Calculated properties

Crystal; System; Functional; Remark; Integrated spin magnetization in the atom's Voronoi volume [electrons]; Local p-channel spin population (PAW-sphere projection) [electrons]; d-projected spin magnetization within the atom's PAW sphere [electrons]
m-HfO2; Ta–N defect pair (Ta(Hf)–N(O)), charge +1, spin 1/2, on the O site with 3 Hf at a mean 2.08 Å, about C1 symmetry, nucleus: Hf with 6 O at 2.03 to 2.24 Å and 1 N at 2.22 Å, 2.22 Å from the atom with the most spin; HSE06 hybrid DFT; this charge is never the stable one; -0.006; -0.001; -0.008